Formula	Space group	Case	Functional	Remark	¹⁷⁷Hf isotropic hyperfine parameter a$_{iso}$ [MHz]	Dipolar ¹⁷⁷Hf hyperfine coupling constant T (A∥ = a$_{iso}$ + 2T) [MHz]
monoclinic hafnium dioxide	P2$_1$/c, #14	Ir$_{\mathrm{Hf}}$ defect, charge 0, spin 1/2, about C1 symmetry, nucleus: Hf with 7 O at 2.04 to 2.22 Å, 3.18 Å from the atom with the most spin	r2SCAN on HSE06 geometries	hardly checked against measurements for such a metal; the isotropic part lacks core polarization	20.6	1.06